Formula & Case & Functional & Remark & d$_{avg}$ of the bonds involved in the stretching mode [Å] \\
\hline
(101)-oriented alpha-cristobalite SiO$_{2}$ with 4.9 Q3 Si-OH surface sites per nm² & band of the antisymmetric N-C stretch of CH2 bonded to C and N (mixed with the rock of CH3 bonded to C; 3 modes per cell) at the reacting site after the step O-H* + Hf(NEt2)4 → O-Hf(NEt2)3* + HNEt2, A$_{cell}$ = 1.6 nm² & rev-vdW-DF2 & the product may have lower forms & 1.468 \\